Calculated properties

r2SCAN gives Zr2TcTl (space group P4/mmm) an atomic volume of 20 A^3/atom. r2SCAN predicts that Sr3Mg7Pt4 (space group C2/m) has an atomic volume of 23 A^3/atom.